Calculated properties

InSc2S, slab cut parallel to the (11-20) plane, about 9 Å thick (on the ordered crystal's own axes), with Te for the outermost S by HSEsol => calculated energy gap 0.00 eV
2H-CuYO2, (11-20)-oriented surface, 8.8 Å film by HISS => calculated energy gap 3.84 eV [observed: bulk CuYO2 (phase not stated): optical gap = 3.5 eV]
Al2Ga2PSb2As (Pmm2) by HSEsol => calculated energy gap 0.85 eV
Y6AsP4Bi (C2/m) by DFT-HSE06 => calculated energy gap 0.00 eV
Y2NO (R-3m) by DFT-HSE06 => calculated energy gap 0.00 eV
Sc4Ru3Ga (R-3m) by HSEsol => calculated energy gap 0.00 eV
Hf4IrAu (P4/mmm), (110) surface, 4.6 Å film by DFT-HSE06 => calculated energy gap 0.00 eV
Rb2AsOF5 (I4mm), (100) surface, 5.9 Å film by DFT-HSE06 => calculated energy gap 5.58 eV
Al3Pt2Rh (P4/mmm) by DFT-HSE06 => calculated energy gap 0.00 eV
NiCoTaSi3 (R3m), (11-20)-oriented surface, 3.9 Å film by DFT-HSE06 => calculated energy gap 0.00 eV
MoPtNi2 (I-4m2), (100) surface, 5.4 Å film by DFT-r2SCAN => calculated energy gap 0.00 eV
MgBa2P2 (Cmc2_1) by DFT-r2SCAN => calculated energy gap 1.25 eV
NbTl2CsTe4 (I-42m), (100)-oriented surface, 16.4 Å film by HISS => calculated energy gap 2.08 eV
NiPS (P21/c) by TM => calculated energy gap 0.00 eV
IrFeV6 (Pm-3) by AM05 => calculated energy gap 0.00 eV
InCu4Mn (P6_3mc), (10-10)-oriented surface, 4.2 Å film by DFT-HSE06 => calculated energy gap 0.00 eV
Cu2USr2S5 (C2/m), (010)-oriented surface, 7.8 Å film by DFT-HSE06 => calculated energy gap 0.78 eV
Ta2HfSe6 (C2/m), two-dimensional structure, 1 layer by HSE06+D3(BJ) => calculated energy gap 0.00 eV
InSc4GeC2 (P-6m2), (11-20)-oriented surface, 4.9 Å film by DFT-HSE06 => calculated energy gap 0.00 eV
SnSiBi2Te6 (P31m) by revPBE0 => calculated energy gap 1.51 eV
InCo2U2 (P4/mbm), (100)-oriented surface, 3.7 Å film by DFT-HSE06 => calculated energy gap 0.00 eV
RuTiO3 (P2_1/m) by DFT-HSE06 => calculated energy gap 1.96 eV
PbSn3S4 (Pm) by GLLB-SC => calculated energy gap 0.96 eV
ZrScTe (P4/nmm) by HISS => calculated energy gap 0.00 eV